At the HSE level, Br replacing O (Br$_\text{O}$) in baddeleyite-type HfO$_2$ (charge 0, spin 1/2, on the O site with 3 Hf at a mean 2.08 Å, about C1 symmetry, nucleus: Hf with 6 O at 2.08 to 2.24 Å and 1 Br at 2.49 Å, with the most spin) (remark: hardly checked against measurements for such a metal; the orbital term is left out, and may be large; the isotropic part lacks core polarization) shows a ¹⁷⁷Hf A-tensor eigenvalue of smallest magnitude of -12.0 MHz, an intermediate-magnitude principal value of the ¹⁷⁷Hf hyperfine tensor of -25.1 MHz and a ¹⁷⁷Hf principal hyperfine coupling constant (largest in magnitude) of -40.6 MHz.